Computed values

compound & space group & case & method & remark & smallest-magnitude principal value of the ¹¹⁹Sn hyperfine tensor [MHz] & A(¹¹⁹Sn) principal value (middle in magnitude) [MHz] & principal ¹¹⁹Sn hyperfine coupling constant of largest magnitude [MHz] \\
\hline
rutile stannic oxide & P4₂/mnm & aluminum–aluminum defect pair (Al_Sn–Al_Sn), charge -1, spin 1/2, about Cs symmetry, nucleus: Sn with 6 O at 2.05 to 2.11 Å, 3.55 Å from the atom with the most spin & HSE06 hybrid DFT & the isotropic part lacks core polarization & 11.7 & 13.2 & 13.5 \\
ZB gallium(III) arsenide & - & tin–hydrogen defect pair (Sn_Ga–Hᵢ), charge +1, spin 1/2, about C3v symmetry, nucleus: Sn with 4 As at 2.60 to 2.95 Å, part of the defect and with the most spin & HSE06 hybrid DFT & this charge is never the stable one; the isotropic part lacks core polarization & -3778 & -3778 & -4648 \\